Simulation summary

formula  symmetry  system  theory  Seebeck coefficient without doping at 300 K [μV/K]
ScAsTe  Pnma  temperature: 300  a constant relaxation time in r²SCAN with spin-orbit coupling  108